TaNb2WC4 (Pmm2, no. 25) by DFT-PBEsol -> DOS near E_F (about ±0.2 eV) 0.634 states/eV per atom
YTaO4 (Cmmm, no. 65) by DFT-PBE (remark: doubtful) -> directional harmonic mean hole mass ⟨1/m_h*⟩⁻¹ 2.428 mₑ